Calculated properties

1. BaIr2Si2 in I4/mmm, no spin: r²SCAN density 9.56 g/cm³, cohesive energy 5.75 eV/atom, states at Fermi level 0.354 per eV per atom
2. Ba$_{10}$Ni$_5$O$_{17}$ in Immm: r²SCAN density 6.30 g/cm³, energy above competing phases 15 meV/atom, cohesive energy 5.11 eV/atom, states at Fermi level 0.22 per eV per atom
3. Te$_3$SeO$_{12}$ in R$\bar{3}$: r2SCAN+rVV10 density 6.27 g/cm³, energy above competing phases 82 meV/atom, cohesive energy 3.60 eV/atom
4. NiGa2ZrN4 in Pmn21: r²SCAN density 5.85 g/cm³, energy above competing phases 223 meV/atom, cohesive energy 5.03 eV/atom
5. Nb$_3$CoC$_3$ in P4/mmm: r²SCAN density 7.76 g/cm³, cohesive energy 7.23 eV/atom, states at Fermi level 0.288 per eV per atom
6. AgBi$_2$Te$_4$ in P$\bar{3}$m1: r2SCAN+rVV10 density 7.54 g/cm³, energy above competing phases 41 meV/atom, cohesive energy 2.78 eV/atom, states at Fermi level 0.38 per eV per atom
7. Ru$_2$Cu$_4$Si in Ama2: r²SCAN density 9.52 g/cm³, energy above competing phases 70 meV/atom, cohesive energy 4.81 eV/atom, states at Fermi level 0.41 per eV per atom
8. aluminium phosphate in I4/m: r2SCAN+rVV10 density 1.77 g/cm³, energy above competing phases 44 meV/atom, cohesive energy 5.96 eV/atom [experimental value: AlPO4 (berlinite, hexagonal, P3121): density = 2.618 g/cm³ (X-ray)]
9. inverse spinel magnesium orthotitanate in Imma: r²SCAN density 3.56 g/cm³, energy above competing phases 26 meV/atom, cohesive energy 5.92 eV/atom [experimental value: Mg2TiO4 (Fd-3m): density = 3.52 g/cm³ (293 K)]
10. TiO(SO$_3$) in P2$_1$2$_1$2$_1$: r2SCAN+U+rVV10 density 3.22 g/cm³, energy above competing phases 105 meV/atom
11. SrTiNb$_2$N$_5$ in C2/m: r²SCAN density 5.48 g/cm³, cohesive energy 6.18 eV/atom, states at Fermi level 0.168 per eV per atom
12. Cu$_9$Si$_{12}$CO$_{32}$F$_6$ in P$\bar{1}$: r2SCAN+U+rVV10 density 3.41 g/cm³, energy above competing phases 22 meV/atom
13. NiCuSi$_2$ in Cmcm: r²SCAN density 5.83 g/cm³, energy above competing phases 67 meV/atom, cohesive energy 4.69 eV/atom, states at Fermi level 0.23 per eV per atom
14. YThCo$_2$Sn$_2$ in P4/nmm: r²SCAN density 8.27 g/cm³, energy above competing phases 31 meV/atom, cohesive energy 4.82 eV/atom, states at Fermi level 0.54 per eV per atom
15. Zn$_3$InBi$_3$ in P3: r2SCAN+rVV10 density 8.33 g/cm³, energy above competing phases 19 meV/atom, cohesive energy 2.18 eV/atom, states at Fermi level 0.16 per eV per atom
16. SrTi$_2$Si$_2$ in I4/mmm: r²SCAN density 3.79 g/cm³, cohesive energy 4.60 eV/atom, states at Fermi level 0.443 per eV per atom